Calculated properties

compound  symmetry  system  theory  remark  result
LaTe3  Cmcm  sheet, 1 layer  MACE-MPA-0 (machine-learned potential)  doubtful: it includes the strain energy of another functional's geometry  enthalpy of formation -1.1 eV atom⁻¹
Ga2Y(11-20) surface  P6/mmm  d_slab = 10.6 Å  r2SCAN  -  work function Φ 4.4 eV
C49 TiSi2  Cmcm  -  rSCAN  -  mean density of states in a window of roughly ±0.2 eV centred on E_F 0.247 states/eV per atom
MoReS4  Cm  sheet, 2 layers  LDA  -  mean density of states in a window of roughly ±0.2 eV centred on E_F 0.432 states/eV per atom
r-BN  R3m  sheet, 1 layer  LDA  -  cleavage energy 0.2 J m⁻²
Cu3Au-type Cu3Pt(1 1 1) surface  -  d_slab = 10.8 Å  r2SCAN  -  surface energy 1.6 J m⁻²
Si7C  P-43m  point defect Va_Si (q = 0) (next to 1 C), supercell of 32 atoms, under silicon-rich conditions  SCAN  doubtful: it includes the strain energy of another functional's geometry  formation enthalpy 2.7 eV
SnSiGe2  P-4m2  -  WC  -  mean density of states in a window of roughly ±0.4 eV centred on E_F 0.069 states/eV per atom